Computed values

[HSE06 on r2SCAN+rVV10 geometries] free-standing HfO2 slab (parent phase: polar orthorhombic Pca21, orientation: (100), cation layers: 6), bulk P along [001], H2O surface density of 4 per 25 Å² on each of the two faces (remark: not checked against measurements; some molecules are loosely bound and turn easily; sensitive to the arrangement of H; the k-mesh can miss a band edge): electron affinity (from the bulk band edge, mean of both faces) = 0.24 eV